* cubic carbon (Fd-3m, #227), Cl_{C}, 300 K, defect conc. 1E20/cm3, q = -1, 2 unpaired e⁻, relaxation-time approx., excl. free-carrier scattering: HSE06 (partly with r2SCAN force constants) + T-matrix and Boltzmann transport (remark: the same calculation in r2SCAN missed its lab check on dopants that give free carriers; leaves out scattering by the defect's spin or reorientation; from a small supercell, whose images affect the defect strongly) phonon frequency (below which 50% of the heat is carried) 4.7 THz, phonon mean free path (below which 50% of the heat is carried) 2600 nm